{"formula": "MoO2Br2", "sg": "Pmm2", "xc": "r2SCAN+rVV10 shifted to the HSE06 gap", "refractive index at 589 nm": 3.54}
{"formula": "FeRh5Zn4", "sg": "P4/mmm", "xc": "r2SCAN with spin–orbit coupling", "magnetocrystalline anisotropy K [MJ/m³]": -0.15, "MCA energy [meV per magnetic atom]": -0.13}
{"formula": "BaEu2CoO5", "sg": "Immm", "xc": "r2SCAN+U", "spectral width of the hyperbolic regime [eV]": 0.05, "mean imaginary part of the interband dielectric function from 800 to 2500 nm": 2.6}
{"formula": "Ba3Sc2S6", "sg": "I4/mmm", "xc": "r2SCAN with spin–orbit coupling", "undoped thermopower S at 600 K with relaxation time inversely proportional to the DOS [μV K⁻¹]": 406}
{"formula": "Mn2Ti3O8", "sg": "C2/m", "xc": "r2SCAN+U", "vibrational contribution to the entropy at 50 K [J/(mol K)]": 12}
{"formula": "AgAuTa2S4", "sg": "P-3m1", "case": "197Au Mössbauer spectrum", "xc": "DFT-r2SCAN", "quadrupole splitting ΔE_Q of Au [mm/s]": -4.13, "principal component of the electric field gradient at the gold site [×10²¹ V/m²]": -38.9, "electric field gradient asymmetry η at the gold nucleus": 0.00}
{"formula": "C22H30O4S2Si2", "sg": "P-1", "xc": "r2SCAN+rVV10", "average QTAIM charge of H [e]": 0.04}
{"formula": "Pt2Ag5Au5", "sg": "C2/m", "xc": "DFT-r2SCAN", "principal component of the electric field gradient at the platinum site [×10²¹ V/m²]": -2.92, "electric field gradient asymmetry η at the platinum nucleus": 0.21}
{"formula": "Cs3Ca2Cl6", "sg": "I4/mmm", "xc": "r2SCAN+rVV10 shifted to the HSE06 gap", "zero-frequency electronic refractive index": 1.77, "ion-clamped dielectric constant": 3.15, "refractive index at 589 nm": 2.08, "long-wavelength Δn": 0.067, "optical anisotropy Δn (589 nm)": 0.283, "direct absorption onset at α = 1 μm⁻¹ [eV]": 1.61}
{"formula": "CuAu2F12", "sg": "C2/c", "case": "197Au Mössbauer resonance", "xc": "DFT-r2SCAN", "quadrupole splitting ΔE_Q of Au [mm/s]": -1.18, "principal component of the electric field gradient at the gold site [×10²¹ V/m²]": -10.9, "electric field gradient asymmetry η at the gold nucleus": 0.39}
{"formula": "MgTi2CrIr2Al2", "sg": "P-4m2", "xc": "r2SCAN with spin–orbit coupling", "magnetocrystalline anisotropy K [MJ/m³]": 0.58, "MCA energy [meV per magnetic atom]": 0.42}
{"formula": "Al5P3Se3", "sg": "Pmm2", "xc": "DFT-r2SCAN", "rms atomic displacement of aluminum per Cartesian direction at 0 K [Å]": 0.052, "rms atomic displacement of phosphorus per Cartesian direction at 0 K [Å]": 0.049, "rms atomic displacement of selenium per Cartesian direction at 0 K [Å]": 0.044}
{"formula": "MnCuAu2", "sg": "P4/mmm", "xc": "DFT-r2SCAN", "principal component of the electric field gradient at the gold site [×10²¹ V/m²]": -5.42, "electric field gradient asymmetry η at the gold nucleus": 0.00, "abs(C_Q) for Au [MHz]": 71.7, "highest-frequency Au NQR line [MHz]": 35.9}
{"formula": "Sr2IrAu3Ga4", "sg": "P-4m2", "xc": "DFT-r2SCAN", "principal component of the electric field gradient at the iridium site [×10²¹ V/m²]": -4.36, "electric field gradient asymmetry η at the iridium nucleus": 0.00}
{"formula": "Zn4P6N12S", "sg": "I-43m", "case": "at 600 K", "xc": "DFT-r2SCAN", "wavenumber below which vibrational modes carry 50% of the heat current [1/cm]": 65, "wavenumber below which vibrational modes carry 90% of the heat current [1/cm]": 212}
{"formula": "Fe4Pd5Pt2", "sg": "C2/m", "xc": "DFT-r2SCAN", "principal component of the electric field gradient at the platinum site [×10²¹ V/m²]": -4.51, "electric field gradient asymmetry η at the platinum nucleus": 0.19}
{"formula": "Cd5OS4", "sg": "I-4m2", "case": "valence-band holes", "xc": "HSE06 with spin–orbit coupling", "Seebeck coefficient α for a doping density of 1e+18/cm³ at 300 K [μV K⁻¹]": 600, "Seebeck coefficient α for a doping density of 1e+19/cm³ at 300 K [μV K⁻¹]": 404, "Seebeck coefficient α for a doping density of 1e+20/cm³ at 300 K [μV K⁻¹]": 219, "Seebeck coefficient α for a doping density of 1e+21/cm³ at 300 K [μV K⁻¹]": 67}
{"formula": "La2IrZnIn", "sg": "P2_1/m", "case": "193Ir Mössbauer resonance", "xc": "DFT-r2SCAN", "quadrupole splitting ΔE_Q of Ir [mm/s]": 4.76, "principal component of the electric field gradient at the iridium site [×10²¹ V/m²]": 27.7, "electric field gradient asymmetry η at the iridium nucleus": 0.85}
{"formula": "rhombohedral BaTiO3", "case": "Ba self-interstitial, in the growth that favours it most", "xc": "r2SCAN with HSE06 band edges", "formation energy (E_F = E_g/2) [eV]": 6.03}
{"formula": "Na2SO4-III", "xc": "DFT-r2SCAN", "rms atomic displacement of sodium per Cartesian direction at 0 K [Å]": 0.071, "rms atomic displacement of sulfur per Cartesian direction at 0 K [Å]": 0.045, "rms atomic displacement of oxygen per Cartesian direction at 0 K [Å]": 0.068}
{"formula": "Fe3Co2Rh", "sg": "P4/mmm", "xc": "r2SCAN with spin–orbit coupling", "orbital contribution to the Rh magnetic moment with spins oriented along the c axis [Bohr magnetons]": 0.060, "m_L(Rh) with spins along the a direction [Bohr magnetons]": 0.064}
{"formula": "MoIr2Pt", "sg": "Ama2", "xc": "DFT-r2SCAN", "principal component of the electric field gradient at the platinum site [×10²¹ V/m²]": 1.80, "electric field gradient asymmetry η at the platinum nucleus": 0.80}
{"formula": "La3CuGeSe7", "sg": "P6_3", "case": "Gd-on-La substitution", "xc": "r2SCAN+rVV10 with HSE06 band edges", "remark": "4f levels left out", "trap level E_t − E_v (0/+) [eV]": 0.01, "donor ionization energy (0/+) [eV]": 2.13}
{"formula": "Hf3SiO8", "sg": "I-42m", "case": "Nb-on-Hf substitution, site 4d at 0 0.5 0.25", "xc": "r2SCAN with HSE06 band edges", "trap level E_t − E_v (0/+) [eV]": 4.05, "donor ionization energy (0/+) [eV]": 2.26, "acceptor ionization energy (-/0) [eV]": 4.65, "trap depth E_c − E_t (-/0) [eV]": 1.67, "trap level E_t − E_v (3-/-) [eV]": 6.00, "trap depth E_c − E_t (3-/-) [eV]": 0.31}
{"formula": "BaIrPd2In4", "sg": "R-3m", "xc": "DFT-r2SCAN", "abs(C_Q) for Ir [MHz]": 40.0, "highest-frequency Ir NQR line [MHz]": 20.0}
{"formula": "Sr2TiPd4Sb3", "sg": "P-4m2", "xc": "DFT-r2SCAN", "Curie-Weiss temperature θ_CW [K]": 180}
{"formula": "SrNi2Ir", "sg": "R-3m", "xc": "r2SCAN with spin–orbit coupling", "magnetocrystalline anisotropy K [MJ/m³]": -8.34, "MCA energy [meV per magnetic atom]": -1.3}
{"formula": "AcAuGa6", "sg": "P4/mmm", "case": "197Au Mössbauer resonance", "xc": "DFT-r2SCAN", "quadrupole splitting ΔE_Q of Au [mm/s]": 0.34, "principal component of the electric field gradient at the gold site [×10²¹ V/m²]": 3.24, "electric field gradient asymmetry η at the gold nucleus": 0.00}
{"formula": "Yb7Au3", "sg": "P6_3mc", "case": "197Au Mössbauer resonance", "xc": "DFT-r2SCAN", "quadrupole splitting ΔE_Q of Au [mm/s]": 1.63, "principal component of the electric field gradient at the gold site [×10²¹ V/m²]": 15.1, "electric field gradient asymmetry η at the gold nucleus": 0.32}
{"formula": "C18H18Br2N2", "sg": "P2_1/c", "case": "P-on-N substitution, in equilibrium with the phases into which the crystal would decompose", "xc": "r2SCAN+rVV10 with HSE06 band edges", "remark": "Its formation energy is below zero at every Fermi level, so either the crystal takes up this defect in bulk, or a competing phase that would limit it isn't listed", "formation energy in the +1 charge state with the Fermi level at the valence band maximum [eV]": -0.08, "formation energy in the 0 charge state with the Fermi level at the valence band maximum [eV]": -0.15}
{"formula": "PbTe2", "sg": "Pa-3", "xc": "r2SCAN with spin–orbit coupling", "remark": "The undoped crystal's own electrons and holes change the coefficient by 10 μV/K or more up to 10¹⁹ per cm³ at 300 K, up to 10²⁰ at 600 K and up to 10²¹ at 900 K, and the second set's often at heavier doping and lower temperature too. Those values, of which some even have their sign reversed, hang on the gap, and on giving electrons and holes the same relaxation time. r2SCAN can close a real gap. HSE06 gives these bands no gap", "undoped thermopower S at 300 K with relaxation time inversely proportional to the DOS [μV K⁻¹]": 29, "undoped thermopower S at 600 K with relaxation time inversely proportional to the DOS [μV K⁻¹]": 69, "undoped thermopower S at 900 K with relaxation time inversely proportional to the DOS [μV K⁻¹]": 68}
{"formula": "P2Se3", "sg": "P2_1/c", "xc": "r2SCAN+rVV10 and r2SCAN", "conduction-band polaron mass [m_0]": 1.1, "m_pol (holes) [m_0]": 1.5}